First-principles data

Compound, Space group, Functional, Result
orthorhombic CdK2BrCl3, Immm, r²SCAN+rVV10 shifted to the HSE06 gap, index of refraction along a at a wavelength of 589 nm 1.69; refractive index nb at 589 nm 1.72; c-axis refractive index at 589 nm 1.69
tetragonal Ti2Na2As2O, I4/mmm, r²SCAN shifted to the HSE06 gap, real part of the refractive index at 589 nm with the electric field perpendicular to c 2.75; c-axis refractive index at 589 nm 2.99
Y2NpO6, Immm, r²SCAN shifted to the HSE06 gap, index of refraction along a at a wavelength of 589 nm 2.90; refractive index nb at 589 nm 2.39; c-axis refractive index at 589 nm 2.43
tetragonal MnRb2BrCl5, I4mm, r²SCAN+U+rVV10 shifted to the HSE06 gap, real part of the refractive index at 589 nm with the electric field perpendicular to c 2.32; c-axis refractive index at 589 nm 2.58
rhombohedral Lu2CBr2, R-3m, r²SCAN+rVV10 shifted to the HSE06 gap, real part of the refractive index at 589 nm with the electric field perpendicular to c 2.95; c-axis refractive index at 589 nm 2.69
tetragonal AuRb2F5, P4/mmm, r²SCAN shifted to the HSE06 gap, real part of the refractive index at 589 nm with the electric field perpendicular to c 1.57; c-axis refractive index at 589 nm 1.45
K3Tm2YSe6, C2/m, r²SCAN+rVV10 shifted to the HSE06 gap, "n(589 nm, E ⊥ ab) 2.29; index of refraction along a at a wavelength of 589 nm 2.45; refractive index nb at 589 nm 2.45"
CdTl2SnPo4, I-42m, r²SCAN+rVV10 shifted to the HSE06 gap, real part of the refractive index at 589 nm with the electric field perpendicular to c 4.04; c-axis refractive index at 589 nm 4.06
triclinic C22H46N6S2, P-1, r²SCAN+rVV10 shifted to the HSE06 gap, refractive index at 589 nm for light polarized at 54° to b 1.62; refractive index at 589 nm at 47° to the c axis 1.71; refractive index at 589 nm for light polarized at 36° to b 1.75
Rb2U3HfO12, R-3m, r²SCAN shifted to the HSE06 gap, real part of the refractive index at 589 nm with the electric field perpendicular to c 2.00; c-axis refractive index at 589 nm 1.99
tetragonal ordered Cs0.5Li0.5Br, P4/nmm, r²SCAN+rVV10 shifted to the HSE06 gap, real part of the refractive index at 589 nm with the electric field perpendicular to c 1.74; c-axis refractive index at 589 nm 1.73
monoclinic C3S2Cl4, P21/c, r²SCAN+rVV10 shifted to the HSE06 gap, refractive index at 589 nm for light polarized at 12° to a 1.65; refractive index nb at 589 nm 2.28; refractive index at 589 nm at 46° to the c axis 2.30
HgNp(PO4)2, C2/m, r²SCAN shifted to the HSE06 gap, refractive index nb at 589 nm 1.69; c-axis refractive index at 589 nm 1.71; index of refraction for 589 nm light polarized perpendicular to the bc-plane 1.76
tetragonal YRbS4, P4/nbm, r²SCAN shifted to the HSE06 gap, real part of the refractive index at 589 nm with the electric field perpendicular to c 2.54; c-axis refractive index at 589 nm 2.16
triclinic Ni2P2Se3S3, P1, r²SCAN+rVV10 shifted to the HSE06 gap, "n(589 nm, E ⊥ ab) 2.57; principal refractive index at 589 nm approximately along b* 3.34; refractive index at 589 nm for light polarized at 7° to a 3.40"
monoclinic C10H11MnO3, P21/m, r²SCAN+rVV10 shifted to the HSE06 gap, refractive index at 589 nm for light polarized at 40° to a 1.84; refractive index nb at 589 nm 1.87; refractive index at 589 nm at 34° to the c axis 1.89
monoclinic Y2CaF8, Cm, r²SCAN shifted to the HSE06 gap, refractive index at 589 nm at 28° to the c axis 1.51; refractive index at 589 nm for light polarized at 13° to a 1.53; refractive index nb at 589 nm 1.55
monoclinic K2PtC4N4I2, P21/c, r²SCAN shifted to the HSE06 gap, "refractive index at 589 nm at 3° to the c axis 1.81; n (λ = 589 nm, E nearly ⊥ bc) 1.89; refractive index nb at 589 nm 2.42"
triclinic C22H8F8I4, P-1, r²SCAN+rVV10 shifted to the HSE06 gap, refractive index at 589 nm for light polarized at 50° to b 1.79; refractive index at 589 nm at 28° to the c axis 1.90; refractive index at 589 nm for light polarized at 45° to b 2.08
trigonal Li5AtCl4, P3m1, r²SCAN shifted to the HSE06 gap with spin–orbit coupling, real part of the refractive index at 589 nm with the electric field perpendicular to c 1.74; c-axis refractive index at 589 nm 1.75
Sr2RhF7, P21/c, r²SCAN shifted to the HSE06 gap, refractive index at 589 nm at 42° to the c axis 1.59; refractive index nb at 589 nm 1.60; refractive index at 589 nm for light polarized at 43° to a 1.61
monoclinic TlRbS3, P21, r²SCAN+rVV10 shifted to the HSE06 gap, "n(589 nm, E ⊥ ab) 2.54; refractive index nb at 589 nm 2.92; index of refraction along a at a wavelength of 589 nm 3.06"
Ag8TiS6, Pna21, r²SCAN shifted to the HSE06 gap, index of refraction along a at a wavelength of 589 nm 3.33; refractive index nb at 589 nm 3.45; c-axis refractive index at 589 nm 3.33
tetragonal SnCs2IBr5, I4mm, r²SCAN+rVV10 shifted to the HSE06 gap, real part of the refractive index at 589 nm with the electric field perpendicular to c 2.01; c-axis refractive index at 589 nm 2.18
rhombohedral UCdPb2S6, R3, r²SCAN+rVV10 shifted to the HSE06 gap, real part of the refractive index at 589 nm with the electric field perpendicular to c 3.59; c-axis refractive index at 589 nm 3.39
monoclinic TaYbO4, P2/c, r²SCAN shifted to the HSE06 gap, refractive index at 589 nm at 15° to the c axis 1.93; refractive index nb at 589 nm 1.96; refractive index at 589 nm for light polarized at 22° to a 2.02
orthorhombic ZnLi2N2H2, Pbcn, r²SCAN shifted to the HSE06 gap, index of refraction along a at a wavelength of 589 nm 2.02; refractive index nb at 589 nm 1.92; c-axis refractive index at 589 nm 2.04
Ag3NbTe2Se2, Cmm2, r²SCAN+rVV10 shifted to the HSE06 gap, index of refraction along a at a wavelength of 589 nm 3.31; refractive index nb at 589 nm 3.07; c-axis refractive index at 589 nm 3.10
trigonal NpHgPbBr6, P-31c, r²SCAN+rVV10 shifted to the HSE06 gap, real part of the refractive index at 589 nm with the electric field perpendicular to c 2.08; c-axis refractive index at 589 nm 1.96
monoclinic SnCsIF2, Pm, r²SCAN+rVV10 shifted to the HSE06 gap, "n (λ = 589 nm, E nearly ⊥ bc) 1.76; refractive index nb at 589 nm 1.79; refractive index at 589 nm at 8° to the c axis 2.24"
monoclinic C3H6N6O, P21/c, r²SCAN+rVV10 shifted to the HSE06 gap, refractive index at 589 nm at 45° to the c axis 1.60; refractive index nb at 589 nm 1.74; refractive index at 589 nm for light polarized at 30° to a 1.86
tetragonal InPd2Hf2Sb, I-42d, r²SCAN shifted to the HSE06 gap, real part of the refractive index at 589 nm with the electric field perpendicular to c 4.59; c-axis refractive index at 589 nm 5.03